{"formula": "K2PtCl4", "sg": "P4/mmm", "xc": "r2SCAN", "remark": "doubtful", "hole mass (harmonic mean over directions) [m_e]": 5.170}
{"formula": "InGa3Se4", "sg": "P3m1", "xc": "PBEsol+D3(BJ)", "computed smallest direct gap [eV]": 0.532}
{"formula": "Pb2SSe", "sg": "Fd-3m", "xc": "PBEsol", "remark": "doubtful: it includes the strain energy of another functional's geometry", "energy relative to the Pmm2 order [meV/atom]": -10.18}
{"formula": "CoNiPBr", "sg": "P3m1", "xc": "LDA", "remark": "doubtful: it includes the strain energy of another functional's geometry", "formation energy [eV/atom]": -0.01}